{"formula": "hexagonal HfTiCrMn₃ intermetallic", "sg": "No. 186", "xc": "DFT (r2SCAN)", "maximum local magnetic moment [μ_B]": 2.71, "saturation magnetic polarisation Js [T]": 0.48, "magnitude of the spin polarisation of the Fermi-level density of states [%]": 0.00}
{"formula": "rhombohedral Zr₃Ti₂Mn₃ intermetallic", "sg": "No. 160", "xc": "DFT (r2SCAN)", "net spin moment [μB per atom]": 0.18}
{"formula": "orthorhombic barium tin oxide BaSn₂O₅", "sg": "No. 19", "xc": "DFT (r2SCAN)", "crystallographic density Dx [g/cm³]": 6.39, "E_compound − E_competing phases [meV atom⁻¹]": 32, "cohesive energy (E_coh) [eV atom⁻¹]": 5.05}
{"formula": "Sc3Fe3Si2B", "sg": "P-62m", "xc": "DFT (r2SCAN)", "net spin moment [μB per atom]": 0.00}
{"formula": "orthorhombic praseodymium hydride PrH₃", "sg": "No. 58", "xc": "DFT-PBEsol", "remark": "4f moments left out", "net spin moment [μB per atom]": 0.00}
{"formula": "monoclinic Mg₅Rh(CN₂)₆", "sg": "No. 12", "xc": "DFT (r2SCAN)", "V/N [A^3/atom]": 10.9}
{"formula": "cubic copper rhenium oxide Cu₃Re₄O₁₂", "sg": "No. 204", "xc": "r²SCAN+U", "crystallographic density Dx [g/cm³]": 9.14, "E_compound − E_competing phases [meV atom⁻¹]": 145, "density of states at the Fermi level [per eV per atom]": 0.24}
{"formula": "orthorhombic Li₆Ba₃Fe₃Al₃As₈P", "sg": "No. 59", "xc": "DFT (r2SCAN)", "bulk modulus B0 [GPa]": 54}
{"formula": "monoclinic Ti₂Ni₃Bi₃ intermetallic", "sg": "No. 9", "xc": "r²SCAN+rVV10", "crystallographic density Dx [g/cm³]": 9.39, "E_compound − E_competing phases [meV atom⁻¹]": 68, "cohesive energy (E_coh) [eV atom⁻¹]": 4.27, "density of states at the Fermi level [per eV per atom]": 0.50}
{"formula": "triclinic Ni₁₃Pt₂ intermetallic", "sg": "No. 2", "case": "(2-10) slab", "xc": "DFT (r2SCAN)", "vacuum work function [eV]": 4.82}
{"formula": "orthorhombic holmium palladium arsenide HoPdAs", "sg": "No. 62", "case": "(101) slab", "xc": "DFT (r2SCAN)", "vacuum work function [eV]": 3.12}
{"formula": "Hf2V2C3", "sg": "C2/m", "xc": "PBEsol+DMFT at 600 K with a fixed double counting", "magnetic-ion character at the poorer band edge in DMFT, set to 0 if gapless or if a wide band determines the gap [%]": 0.00}
{"formula": "tetragonal BaLa₃As₃S", "sg": "No. 123", "xc": "DFT (r2SCAN)", "crystallographic density Dx [g/cm³]": 5.50, "E_compound − E_competing phases [meV atom⁻¹]": 42, "cohesive energy (E_coh) [eV atom⁻¹]": 5.12}
{"formula": "hexagonal MnRu₃ intermetallic", "sg": "No. 194", "xc": "DFT (r2SCAN)", "maximum local magnetic moment [μ_B]": 3.27, "saturation magnetic polarisation Js [T]": 0.25, "magnitude of the spin polarisation of the Fermi-level density of states [%]": 4, "magnetic energy difference ΔE = E_other − EFM (lowest-energy other order) [meV per magnetic atom]": 168}
{"formula": "monoclinic Bi₂GeS₅", "sg": "No. 14", "xc": "r²SCAN+rVV10", "V/N [A^3/atom]": 23.4}
{"formula": "RhPdSn", "sg": "Pnma", "xc": "r²SCAN+DMFT at 600 K with a fixed double counting, paramagnetic", "band gap of the paramagnetic state from DMFT [eV]": 0.0, "DMFT quasiparticle mass enhancement m*/mb": 1.11, "DMFT Sommerfeld coefficient Cel/T per formula unit [mJ/(mol K²)]": 3.9, "maximum instantaneous local moment along a single axis (DMFT) [μ_B]": 1.14, "largest long-lived local moment along one axis in paramagnetic DMFT [μ_B]": 0.07}